DFT results

1. MnO6Ti2 in Pnnm: HSE06 calculated band gap 2.6 eV